DFT results

| compound | space group | case | theory | remark | electron affinity [eV] |
|---|---|---|---|---|---|
| Se4SnZr | P2/c, monoclinic | ultrathin sheet, layer count 1 | HSEsol | doubtful: this k-mesh is coarse for a metal | 5.46 |
| I6Rb2Ru | Fm-3m, cubic | (111)-oriented surface, slab thickness = 19.1 Å | HSE06 | - | 4.95 |
| Al3AsGa2P4 | Imm2, orthorhombic | (010)-oriented surface, slab thickness = 3.9 Å | rSCAN | - | 3.72 |
| MgHg3SeTe3 | R3m | (11-20) surface, 6.8 Å film | r2SCAN | - | 4.09 |
| Hf2Pt2S3Se5 | - | neutral Se vacancy (V_{Se}) (site 2 of 3) in a sheet, supercell size: 36 atoms | r2SCAN | doubtful | 4.96 |
| Li4O5U | I4/m, tetragonal | (110)-oriented surface, slab thickness = 9.5 Å | sX-LDA | - | 2.98 |
| CoCu2O2Se2Sr2 | I4/mmm, tetragonal | (100)-oriented surface, slab thickness = 7.8 Å | HSE06 | doubtful | 2.96 |
| BiSbSnZn | - | (11-20)-cut slab, slab thickness of about 9 Å, indexed in the ordered cell, Bi atoms nearest the surface replaced with As | LDA | - | 4.55 |
| AlH6LiRb2 | Fm-3m, cubic | (110)-oriented surface, slab thickness = 11.3 Å | PBEsol | - | 2.19 |
| As2Ga5PSb2 | Cm, monoclinic | (010)-oriented surface, slab thickness = 6.1 Å | r2SCAN | - | 4.72 |
| AlAs3Ga3P | P3m1, trigonal | (11-20)-oriented surface, slab thickness = 9.9 Å | HISS+SOC | - | 3.69 |
| silver indium selenide (AgInSe2) | P3m1, trigonal | (11-20)-oriented surface, slab thickness = 8.6 Å | r2SCAN | - | 4.64 |